{"formula": "Ni4Fe", "sg": "I4/m", "xc": "BEEF-vdW", "density of states N(E) averaged over approximately E_F ± 0.2 eV [states/eV per atom]": 1.261, "spin polarization near E_F [%]": -74.06, "largest single-site spin moment (m_max) [μ_B]": 2.727}